r2SCAN run on N at the asymmetric 104° grain boundary (2 -3 5)/(-1 0 -1) in MnP-type NiSi, energetically lowest configuration sampled, 3.16 solute atoms per square nanometre (remark: not checked against measurements; the solute changed the boundary's structure; a lower structure may exist; may depend on the cell's size) finished: avg. per-solute segregation energy (ref. ground-state site in bulk NiSi, negative = attractive) = -2.40 eV